## the reaction RuO(OH)* + H* → RuO* + H2O* on Ru(10-11)
harmonic transition-state theory on RPBE//rev-vdW-DF2 results
remark: the saddle is only one stage's, and another may be higher; DFT didn't follow the whole path
log10 of the forward rate coefficient in s⁻¹ per surface site at 200 °C, for unit coverages of the reactants: 2.8
log10 of the forward rate coefficient in s⁻¹ per surface site at 300 °C, for unit coverages of the reactants: 4.7
log10 of the forward rate coefficient in s⁻¹ per surface site at 400 °C, for unit coverages of the reactants: 6.1
log10 of the site-normalized backward rate constant in s⁻¹ at unit coverages, 300 °C: 10.6

## reaction CHC* + O* → C2* + OH* on the Rh(211) surface
harmonic transition-state theory on r2SCAN+rVV10//rev-vdW-DF2 results
remark: the same calculation in rev-vdW-DF2 missed its lab check on barriers; the slab's lower magnetic state isn't used
log10 of the forward rate coefficient in s⁻¹ per surface site at 200 °C, for unit coverages of the reactants: -7.9
log10 of the forward rate coefficient in s⁻¹ per surface site at 300 °C, for unit coverages of the reactants: -4.2
log10 of the forward rate coefficient in s⁻¹ per surface site at 400 °C, for unit coverages of the reactants: -1.5
log10 of the site-normalized backward rate constant in s⁻¹ at unit coverages, 300 °C: -2.9

## N$_{2}$H$_{4}$* → 2 NH$_{2}$* on NH-precovered Mo(110) (7.1 NH/nm²), slab area 1.12 × 10⁻¹⁴ cm² per cell
harmonic transition-state theory on rev-vdW-DF2 results
remark: this method missed its lab check on clean surfaces' barriers; the layer has a lower arrangement that the search missed; the search may have missed a lower arrangement of the layer
log₁₀ of the forward rate constant k$_{f}$ (s⁻¹) at 200 °C: 11.1
log₁₀ of the forward rate constant k$_{f}$ (s⁻¹) at 300 °C: 11.6
log₁₀ of the forward rate constant k$_{f}$ (s⁻¹) at 400 °C: 11.9
log10 of the site-normalized backward rate constant in s⁻¹ at unit coverages, 300 °C: -14.1

## SiI$_{3}$CH$_{2}$CHCH$_{2}$* → CH$_{2}$CHCH$_{2}$* + SiI$_{3}$* on Si-terminated NiSi$_{2}$(111)
harmonic transition-state theory on rev-vdW-DF2 results
remark: this method missed its lab check on barriers; only an estimate, as no saddle converged
log₁₀ of the forward rate constant k$_{f}$ (s⁻¹) at 200 °C: 3.0
log₁₀ of the forward rate constant k$_{f}$ (s⁻¹) at 300 °C: 5.0
log₁₀ of the forward rate constant k$_{f}$ (s⁻¹) at 400 °C: 6.5
log10 of the site-normalized backward rate constant in s⁻¹ at unit coverages, 300 °C: -1.1
log10 of the probability of reaction per surface impingement from the gas at 300 °C: -3.9